{"formula": "Er2RhSi3", "sg": "Fmmm", "xc": "r²SCAN+rVV10", "calculated density [g cm⁻³]": 7.77, "E_hull (compound itself excluded from the hull) [meV per atom]": 13, "density of states at the Fermi level [per eV per atom]": 0.23}
{"formula": "tetragonal Cu2CdO4", "sg": "I41/a", "xc": "r²SCAN", "calculated density [g cm⁻³]": 6.76, "E_hull (compound itself excluded from the hull) [meV per atom]": -65, "cohesive energy E_c [eV per atom]": 3.76}
{"formula": "Al3VO6", "sg": "Pna21", "xc": "r²SCAN+U", "calculated density [g cm⁻³]": 4.03, "E_hull (compound itself excluded from the hull) [meV per atom]": 35}
{"formula": "monoclinic sodium zirconate", "sg": "C2/c", "experimental value": "Na2ZrO3 (hexagonal): density 4 g/cm³", "xc": "r²SCAN", "calculated density [g cm⁻³]": 4.13, "E_hull (compound itself excluded from the hull) [meV per atom]": -162, "cohesive energy E_c [eV per atom]": 5.54}
{"formula": "orthorhombic calcium iridate", "sg": "Cmcm", "xc": "r²SCAN", "calculated density [g cm⁻³]": 8.24, "E_hull (compound itself excluded from the hull) [meV per atom]": -2, "cohesive energy E_c [eV per atom]": 5.45, "density of states at the Fermi level [per eV per atom]": 0.24}
{"formula": "Ta2NbN3", "sg": "Cmcm", "xc": "r²SCAN", "calculated density [g cm⁻³]": 12.95, "cohesive energy E_c [eV per atom]": 7.39, "density of states at the Fermi level [per eV per atom]": 0.15}
{"formula": "orthorhombic TaNb4Bi", "sg": "Pmmn", "xc": "r²SCAN", "calculated density [g cm⁻³]": 9.86, "E_hull (compound itself excluded from the hull) [meV per atom]": 143, "cohesive energy E_c [eV per atom]": 5.90, "density of states at the Fermi level [per eV per atom]": 1.20}
{"formula": "tetragonal Ti3IrO8", "sg": "P-421m", "xc": "r²SCAN+U", "calculated density [g cm⁻³]": 6.07, "E_hull (compound itself excluded from the hull) [meV per atom]": 62}